| crystal | symmetry | functional | field gradient Vzz (Al) [×10²¹ V/m²] | field gradient's asymmetry (Al) | quadrupole coupling size (Al) [MHz] | highest NQR line (Al) [MHz] |
|---|---|---|---|---|---|---|
| tetragonal Ag2 Al1 Au2 In1 Li2 | P-4m2 | DFT-r2SCAN | 0.37 | 0.00 | 1.33 | 0.398 |